{"formula": "NbRhP", "sg": "Pnma", "xc": "r²SCANh", "enthalpy of formation [eV per atom]": -1.06}
{"formula": "LaYBiO2", "sg": "C2/m", "xc": "a learned potential, on a structure that the potential relaxed and DFT didn't", "MLIP-relaxed volume (no DFT relaxation) [Å³ per atom]": 21.38, "ΔEf with both energy and relaxation from an ML potential instead of DFT [eV per atom]": -2.980, "MLIP energy above competing phases (MLIP-relaxed structure, no DFT relaxation) [meV/atom]": 6}